Computed values

| Crystal | Space group | Case | Theory | Remark | Result |
|---|---|---|---|---|---|
| C_i near SiO2 on polar-face 4H-SiC (model 3) | - | 1.5 Å into the 4H-SiC from interface 1, the Si face, (0001), of 4H-SiC against SiO2, bonded to 2 C + 1 Si at charge +2, bonded to 1 C + 3 Si at charge -2, Fermi level at the VBM of 4H-SiC, against graphite | r²SCAN | one site in one model; the defect moves or rebonds away from this site; its depth differs with its charge; not checked against measurements | defect formation energy in charge state +1 3.57 eV |
| O vacancy capturing one H in amorphous In-Hf-O (In:Hf = 5:1) | - | averaged over sites, EF = CBM, ½O2 and ½H2 references | HSE | a learned potential made the glass; not checked against measurements; some of its traps are shallow in r2SCAN, and may ionise in a larger cell | formation energy in charge state -1 4.41 eV |
| RhSi | Pnma | neutral Rh monovacancy, Δμi ≤ 0 and vacancy E_f ≥ 0 as the only bounds on the rich limits, no limits from other compounds | optB86b-vdW on r²SCAN geometries | not checked against measurements | formation energy under Rh-rich conditions 2.73 eV; formation energy under Si-rich conditions 1.16 eV |
| interstitial H near the orthorhombic Hf0.5Zr0.5O2(100)/amorphous SiO2 interface | - | 2.3 Å into the orthorhombic Hf0.5Zr0.5O2 from interface 1, bonded to 1 O at charge +1, bonded to 1 Si at charge -1, Fermi level at the VBM of orthorhombic Hf0.5Zr0.5O2, against H2 molecules | HSE | one site in one model; its depth differs with its charge; not checked against measurements | defect formation energy in charge state +1 -2.68 eV; defect formation energy in charge state -1 4.30 eV |
| interstitial O near the monoclinic HfO2(001)/amorphous SiO2 interface | - | 2.3 Å into the monoclinic HfO2 from interface 2, bonded to 3 Hf at charge 0, bonded to 3 Hf at charge -2, Fermi level at the VBM of monoclinic HfO2, against O2 molecules | r²SCAN | one site in one model; the defect moves or rebonds away from this site; its depth differs with its charge; not checked against measurements | defect formation energy in charge state -2 3.47 eV |
| an O vacancy near the interface of HfSiO4 on Si(001) | - | 1.2 Å into the amorphous HfSiO4 from interface 2, the lower (001) face of Si against HfSiO4, at a site bonded to 1 Hf + 1 Si, Fermi level at the VBM of Si, against O2 molecules | HISS | one site in one model; not checked against measurements | defect formation energy in charge state +1 6.24 eV; defect formation energy in charge state 0 6.14 eV |
| interstitial H near the interface of amorphous La2O3 on amorphous SiO2 | - | 4.0 Å into the amorphous La2O3 from interface 1, bonded to 1 O at charge +2, bonded to 2 La at charge -1, Fermi level at the VBM of amorphous La2O3, against H2 molecules | r²SCAN | one site in one model; not converged with the cell's size; its depth differs with its charge; not checked against measurements | defect formation energy in charge state +2 -2.83 eV |
| SiH3SiH2 adsorbed on Si-terminated Mo3Si(110) precovered with 4.4 Cl per nm² | - | 1.35 nm² cell | r²SCAN+rVV10//rev-vdW-DF2 | the same calculation in rev-vdW-DF2 missed its lab check on clean surfaces; the layer rearranges into a higher form than its reference, and a lower one may exist; an adsorbate has partly split; an adsorbed state may be short-lived | formation energy ΔEf with respect to gaseous SiH4 and H2 -2.18 eV; E_ads − E_ads(clean surface), positive if weaker -0.11 eV |
| CN adsorbed on Si-terminated IrSi(011) (axes b < a < c) precovered with 15.3 Si per nm² | - | 1.57 nm² cell | r²SCAN+rVV10//rev-vdW-DF2 | the same calculation in rev-vdW-DF2 missed its lab check on clean surfaces; the layer is metastable | formation energy referenced to gas-phase CH4, NH3 and H2 2.39 eV; E_ads − E_ads(clean surface), positive if weaker -0.27 eV |
| C2H5 adsorbed on Al-terminated Al3Ti(110) precovered with 10.7 C per nm² | - | surface cell area 1.4 nm² | RPBE//rev-vdW-DF2 | the same calculation in rev-vdW-DF2 missed its lab check on clean surfaces; the surface itself rearranges; the layer rearranges into a lower form than its reference; the layer has a lower arrangement that the search missed; may include a further rebuilding of the surface | formation energy ΔEf with respect to gaseous CH4 and H2 0.62 eV; E_ads − E_ads(clean surface), positive if weaker -1.06 eV |
| interstitial H close to the interface of Al2O3 on the As-terminated (001) surface of GaAs | - | 2.4 Å into the GaAs from interface 2, the lower As-terminated (001) face of GaAs against Al2O3, bonded to 1 As at charge +1, bonded to 1 Ga at charge -1, Fermi level at the VBM of GaAs, against H2 molecules | HSE | one site in one model; not checked against measurements | defect formation energy in charge state 0 1.90 eV |
| Cl_O defect in a-Ga-Zn-O (Ga/Zn = 1/1) | - | for EF at the conduction band minimum and ½Cl2 and ½O2 reservoirs, at the oxygen site formerly bound to gallium at 1.85 and 1.89 Å and zinc at 1.97 Å | HSE | a learned potential made the glass; not checked against measurements; one site in one model | formation energy in charge state +1 2.39 eV |
| CH2CH2I on the (111) surface of rhodium precovered with 3.0 PF3 species per nm² | - | surface cell area 1.01 nm² | r²SCAN+rVV10//rev-vdW-DF2 | the same calculation in rev-vdW-DF2 missed its lab check on clean surfaces; an adsorbed state may be short-lived; the slab's lower magnetic state isn't used | formation energy referenced to gas-phase CH4, HI and H2 0.60 eV |
| CoCl(ads) on (Co,Si)-terminated CoSi(100) (Si precoverage = 13.7 atoms/nm²) | - | surface cell area 1.17 nm² | RPBE//rev-vdW-DF2 | the same calculation in rev-vdW-DF2 missed its lab check on clean surfaces; the surface itself rearranges; the layer rearranges into a higher form than its reference, and a lower one may exist | formation energy relative to Co(s), HCl(g) and H2(g) -1.34 eV; E_ads − E_ads(clean surface), positive if weaker -0.75 eV |
| Fe-on-Ga substitutional defect near the amorphous Al2O3/amorphous InGaZnO4 heterointerface | - | 0.4 Å into the amorphous InGaZnO4 from interface 2, at a site bonded to 5 O, Fermi level at the VBM of amorphous InGaZnO4, against bcc Fe and α-Ga | r²SCAN | one site in one model; not checked against measurements | defect formation energy in charge state +1 0.08 eV; defect formation energy in charge state 0 1.00 eV; defect formation energy in charge state -1 3.27 eV |
| H interstitial at the SiO2/Si0.5Ge0.5(001) interface (Si0.5Ge0.5 strained to Si) | - | 0.4 Å into the amorphous SiO2 from interface 2, bonded to 1 Si at charge +1, bonded to 1 Si at charge -1, Fermi level at the VBM of Si0.5Ge0.5, against H2 molecules | HSE | one site in one model; its rebonding leaves an atom further out short of a bond; not checked against measurements | defect formation energy in charge state 0 1.34 eV |
| SiH2N(CH3)2 adsorbed on Co/Si-terminated CoSi2(110) | - | - | optB88-vdW//rev-vdW-DF2 | the same calculation in rev-vdW-DF2 missed its lab check | formation energy with CH4(g), NH3(g), SiH4(g) and H2(g) as reference species 0.16 eV |
| SiH2I adsorbed on (112)-oriented, Si-terminated tetragonal WSi2 after prior adsorption of 14.5 F atoms/nm² | - | surface cell area 1.24 nm² | rev-vdW-DF2 | this method missed its lab check on clean surfaces; the surface itself rearranges; the layer rearranges into a lower form than its reference; the layer has a lower arrangement that the search missed; may include a further rebuilding of the surface | formation energy referenced to gas-phase SiH4, HI and H2 -0.56 eV |
| interstitial H near the Si(001)/Al2O3 interface | - | 0.5 Å into the amorphous Al2O3 from interface 1, the upper (001) face of Si against Al2O3, bonded to 1 O at charge +1, bonded to 1 Al at charge -1, Fermi level at the VBM of Si, against H2 molecules | HISS | one site in one model; not checked against measurements | defect formation energy in charge state -1 1.88 eV |
| V_O in amorphous In-W-Zn-O (In:W:Zn = 3:1:2 at. ratio) | - | averaged over sites, EF = CBM, ½O2 reference | HISS | a learned potential made the glass; not checked against measurements; single trapped electrons weren't searched, and may be lower in hybrids; some of its traps are shallow in r2SCAN, and may ionise in a larger cell; at some sites another trap is over 1 eV lower | formation energy in charge state 0 3.73 eV |
| CH3O adsorbed on Mo(110) precovered with 10.7 O per nm² | - | 1.12 nm² cell | r²SCAN+rVV10//rev-vdW-DF2 | the same calculation in rev-vdW-DF2 missed its lab check on clean surfaces; the layer rearranges into a lower form than its reference; the layer has a lower arrangement that the search missed | formation energy referenced to gas-phase CH4, H2O and H2 -0.74 eV; E_ads − E_ads(clean surface), positive if weaker -0.18 eV |
| SiH3SiH2 adsorbed on Si-terminated NbSi2(10-12) precovered with 5.2 I per nm² | - | surface cell area 1.53 nm² | RPBE//rev-vdW-DF2 | the same calculation in rev-vdW-DF2 missed its lab check on clean surfaces; the layer rearranges into a higher form than its reference, and a lower one may exist | formation energy ΔEf with respect to gaseous SiH4 and H2 0.11 eV |
| O atom adsorbed on Ir(211) at a CH2CHCH2 precoverage of 1.8 nm⁻² | - | surface cell area 1.09 nm² | RPBE//rev-vdW-DF2 | the same calculation in rev-vdW-DF2 missed its lab check on clean surfaces | formation energy ΔEf with respect to gaseous H2O and H2 0.21 eV; E_ads − E_ads(clean surface), positive if weaker 0.14 eV |
| substitutional As on the Ga site near the interface of Al2O3 on cation-terminated In0.5Ga0.5As(001) | - | 0.6 Å into the In0.5Ga0.5As from interface 1, the upper cation-terminated (001) face of In0.5Ga0.5As against Al2O3, at a site bonded to 2 As + 2 O, Fermi level at the VBM of In0.5Ga0.5As, against grey As and α-Ga | HSE | one site in one model; not converged with the cell's size; a hybrid's energy for a metal is a doubtful reference; not checked against measurements | defect formation energy in charge state +1 1.61 eV; defect formation energy in charge state 0 1.88 eV |
| CH3C(CH3)NCCH3(ads) on NiAl(100) with Al termination | - | - | RPBE//rev-vdW-DF2 | the same calculation in rev-vdW-DF2 missed its lab check | formation energy referenced to gas-phase CH4, NH3 and H2 5.34 eV |
| Hf(HCl)(NH)Cl3(ads) on HfN(100) with Hf/N termination | - | - | rev-vdW-DF2 | this method missed its lab check; some starts fell apart, so it may be short-lived | ΔE_form (ref. Hf(s), HCl(g), NH3(g), H2(g)) -9.45 eV |
| Ge vacancy near the interface of a HfO2/SiO2 bilayer on Si0.75Ge0.25(001) strained to match Si | - | 7.3 Å into the Si0.75Ge0.25 from interface 4, the lower (001) face of Si0.75Ge0.25 against SiO2, at a site bonded to 1 Ge + 3 Si, Fermi level at the VBM of Si0.75Ge0.25, against Ge | HISS | one site in one model; a nearby site is lower; a lower state of another sort isn't counted; not checked against measurements | defect formation energy in charge state +2 4.16 eV |
| atomic oxygen on the Ni-terminated (100) surface of δ-Ni2Si (lattice axes b < a < c), precovered with 13.4 Si atoms per nm² | - | surface cell area 1.05 nm² | rev-vdW-DF2 | this method missed its lab check on clean surfaces | formation energy ΔEf with respect to gaseous H2O and H2 -1.53 eV; E_ads − E_ads(clean surface), positive if weaker -1.26 eV |
| interstitial H atom close to the interface of HfO2/SiO2 with Si0.5Ge0.5(001) pseudomorphically strained to Si | - | 1.3 Å into the amorphous SiO2 from interface 1, the upper (001) face of Si0.5Ge0.5 against SiO2, bonded to 1 Si at charge +1, bonded to 1 Si at charge -1, Fermi level at the VBM of Si0.5Ge0.5, against H2 molecules | HISS | one site in one model; its rebonding leaves an atom further out short of a bond; not converged with the cell's size; not checked against measurements | defect formation energy in charge state +1 0.89 eV |
| Al on Hf's site near the interface of amorphous HfO2 on amorphous Al2O3 | - | 1.1 Å into the amorphous HfO2 from interface 2, at a site bonded to 6 O, Fermi level at the VBM of amorphous HfO2, against fcc Al and hcp Hf | HSE | one site in one model; a hybrid's energy for a metal is a doubtful reference; not checked against measurements | defect formation energy in charge state 0 3.82 eV; defect formation energy in charge state -1 4.88 eV |
| Si monovacancy near the interface between Si4O5N2 and Si(001) | - | 5.1 Å inside the Si as measured from interface 1, site with 4 bonds to Si, EF = 0 (VBM of Si), relative to elemental Si | HSE | one site in one model; a nearby site is lower; a lower state of another sort isn't counted; not checked against measurements | defect formation energy in charge state 0 2.51 eV |
| F interstitial in amorphous Ga-Zn-O (Ga:Zn = 5:1) | - | site where it relaxes to a fluoride ion in charge state -1, F coordinated to two Ga atoms at 1.94 and 1.95 Å, EF at the CBM, relative to ½F2 | HISS | a learned potential made the glass; not checked against measurements; one site in one model | formation energy in charge state -1 -4.14 eV |